Q: What does WC+SOC give for AuNb (Cmme, No. 67)?
A: The calculated VBM–CBM gap is 0.0 eV.